First-principles data

Q: What does r²SCAN+rVV10 give for MoCl5 adsorbed on (110)-oriented Mo with a (2×1) superstructure of O in threefold hollows (one O per two surface Mo atoms) (slab cell with a surface area of 1.12 nm²) (remark: not checked against measurements; includes a rearrangement of the surface; the adsorbed molecule has a nearly broken bond)?
A: The E_ads of the molecule (negative = bound) is -3.36 eV.

Task: estimate the transition-state theory on rev-vdW-DF2//r²SCAN+rVV10 result for the reaction O-[C5H10F3Si]* + MoCl5 → O-MoCl4* + [C5H10F3Si]Cl at a full inhibitor layer of (dimethylamino)dimethyl(3,3,3-trifluoropropyl)silane (bound by SiMe2(C2H4CF3)(NMe2) + H* → SiC5H10F3* + C2H7N; 1.8 per nm²) on amorphous Al₂O₃ with 7.2 OH per 100 Å² of surface (cell footprint 1.11 nm², gas pressure set to 10 Pa) (remark: not checked against measurements; a higher saddle may lie on the way; an unconfirmed saddle; one patch of a glass that a learned potential made; other bonds change too; the slab has a lower form; with estimated vibrations).
Answer: lg(r_net / s⁻¹) per site, competing pathways excluded, T = 250 °C -7.9, lg(r_net / s⁻¹) per site, competing pathways excluded, T = 400 °C -6.7 and lg(r_net / s⁻¹) per site, competing pathways excluded, T = 550 °C -5.9